When TaOBr2Cl in C2/m is calculated with r2SCAN+rVV10, the mean Bader basin volume (Ta) is 10.9 Å³, the mean Bader basin volume (O) is 14.4 Å³, the mean Bader basin volume (Br) is 33.9 Å³ and the mean Bader basin volume (Cl) is 30.2 Å³.